Calculated properties

r2SCAN+rVV10 with HSE06 band edges predicts that BaO(100) on InVO₄(011) has a valence band offset of BaO with respect to InVO₄ of 3.10 eV and a conduction band offset of BaO with respect to InVO₄ of 1.68 eV. r2SCAN+rVV10 with HSE06 band edges predicts that CeO₂(110) on SrTa₂O₆(100) has a valence band offset of CeO₂ with respect to SrTa₂O₆ of 1.49 eV and a conduction band offset of CeO₂ with respect to SrTa₂O₆ of 0.168 eV. r2SCAN+rVV10 with HSE06 band edges gives PrOCl(001) on Ge(110), fit 3 (remark: 4f levels left out) a valence band offset of PrOCl with respect to Ge of -3.15 eV and a conduction band offset of PrOCl with respect to Ge of 2.07 eV. r2SCAN+rVV10 with HSE06 band edges predicts that AlF₃(101̄1) on rhombohedral Ga₂O₃(0001) has a valence band offset of AlF₃ with respect to Ga₂O₃ of -2.50 eV and a conduction band offset of AlF₃ with respect to Ga₂O₃ of 3.61 eV. r2SCAN+rVV10 with HSE06 band edges predicts that SiO₂(101) (P4₁2₁2) on Cr₂O₃(0001) has a valence band offset of SiO₂ with respect to Cr₂O₃ of -2.10 eV and a conduction band offset of SiO₂ with respect to Cr₂O₃ of 0.910 eV. r2SCAN+rVV10 with HSE06 band edges predicts that AgBr(111) on rhombohedral InSe(0001) has a valence band offset of AgBr with respect to InSe of 0.450 eV and a conduction band offset of AgBr with respect to InSe of 1.27 eV. r2SCAN+rVV10 with HSE06 band edges predicts that ZrS₂(0001) on Cu₂CdGeTe₄(001) has a valence band offset of ZrS₂ with respect to Cu₂CdGeTe₄ of -1.15 eV and a conduction band offset of ZrS₂ with respect to Cu₂CdGeTe₄ of -0.000181 eV. r2SCAN+rVV10 with HSE06 band edges predicts that SnF₃(100) on InAs(100) has a valence band offset of SnF₃ with respect to InAs of -3.22 eV and a conduction band offset of SnF₃ with respect to InAs of 0.456 eV. r2SCAN+rVV10 with HSE06 band edges gives PtP₂(110) on MoSe₂(0001), fit 2 a valence band offset of PtP₂ with respect to MoSe₂ of 0.0155 eV and a conduction band offset of PtP₂ with respect to MoSe₂ of 0.372 eV. r2SCAN+rVV10 with HSE06 band edges gives Sr₂TiO₄(001) on AlP(100) a valence band offset of Sr₂TiO₄ with respect to AlP of -2.34 eV and a conduction band offset of Sr₂TiO₄ with respect to AlP of -1.07 eV. r2SCAN+rVV10 with HSE06 band edges predicts that MgTi₂O₅(001) on SnNb₂O₆(100) has a valence band offset of MgTi₂O₅ with respect to SnNb₂O₆ of -1.24 eV and a conduction band offset of MgTi₂O₅ with respect to SnNb₂O₆ of 0.731 eV. r2SCAN+rVV10 with HSE06 band edges predicts that NdOBr(001) on InP(110) (remark: 4f levels left out) has a valence band offset of NdOBr with respect to InP of -2.38 eV and a conduction band offset of NdOBr with respect to InP of 1.73 eV. r2SCAN+rVV10 with HSE06 band edges predicts that MgCN₂(112̄0) on trigonal SiO₂(101̄0), fit 2 has a valence band offset of MgCN₂ with respect to SiO₂ of 3.33 eV and a conduction band offset of MgCN₂ with respect to SiO₂ of 0.492 eV. r2SCAN+rVV10 with HSE06 band edges gives Fd-3m CoCr2O4(100) on Fd-3m ZnCr2O4(100) a valence band offset of CoCr₂O₄ with respect to ZnCr₂O₄ of 0.289 eV and a conduction band offset of CoCr₂O₄ with respect to ZnCr₂O₄ of -0.113 eV. r2SCAN+rVV10 with HSE06 band edges predicts that IrF₃(101̄1) on HfO₂(001) (Pbca), fit 2 has a valence band offset of IrF₃ with respect to HfO₂ of 3.05 eV and a conduction band offset of IrF₃ with respect to HfO₂ of 0.274 eV. r2SCAN+rVV10 with HSE06 band edges gives R-3 CaPdF6(11-20) on I4/mmm Ba2ZrO4(001) a valence band offset of CaPdF₆ with respect to Ba₂ZrO₄ of -2.88 eV and a conduction band offset of CaPdF₆ with respect to Ba₂ZrO₄ of -3.05 eV. r2SCAN+rVV10 with HSE06 band edges predicts that R-3m Bi2Te2S(0001) on Fd-3m Si(111), fit 3 has a valence band offset of Bi₂Te₂S with respect to Si of -0.317 eV and a conduction band offset of Bi₂Te₂S with respect to Si of -1.20 eV. r2SCAN+rVV10 with HSE06 band edges predicts that I-42d MgSiAs2(101) on F-43m AlAs(110) has a valence band offset of MgSiAs₂ with respect to AlAs of 0.509 eV and a conduction band offset of MgSiAs₂ with respect to AlAs of 0.286 eV. r2SCAN+rVV10 with HSE06 band edges gives Hf₂N₂S(0001) on Na₃Sb(0001) a valence band offset of Hf₂N₂S with respect to Na₃Sb of -1.73 eV and a conduction band offset of Hf₂N₂S with respect to Na₃Sb of -0.866 eV. r2SCAN+rVV10 with HSE06 band edges predicts that cubic ZnS(110) on In₄Sn₃O₁₂(100) has a valence band offset of ZnS with respect to In₄Sn₃O₁₂ of 1.87 eV and a conduction band offset of ZnS with respect to In₄Sn₃O₁₂ of 2.49 eV. r2SCAN+rVV10 with HSE06 band edges predicts that GdVO₄(110) on CsBr(110) (remark: 4f levels left out) has a valence band offset of GdVO₄ with respect to CsBr of -1.70 eV and a conduction band offset of GdVO₄ with respect to CsBr of -2.81 eV. r2SCAN+rVV10 with HSE06 band edges gives ZnO(0001)A on SrZnO₂(001) a valence band offset of ZnO with respect to SrZnO₂ of -0.515 eV and a conduction band offset of ZnO with respect to SrZnO₂ of -1.85 eV. r2SCAN+rVV10 with HSE06 band edges gives Fm-3m BaS(100) on R-3m Ba2PCl(10-14) a valence band offset of BaS with respect to Ba₂PCl of -1.37 eV and a conduction band offset of BaS with respect to Ba₂PCl of -0.124 eV. r2SCAN+rVV10 with HSE06 band edges predicts that GaP(111)A on ε-GaSe(0001), fit 2 has a valence band offset of GaP with respect to GaSe of 1.06 eV and a conduction band offset of GaP with respect to GaSe of 1.49 eV.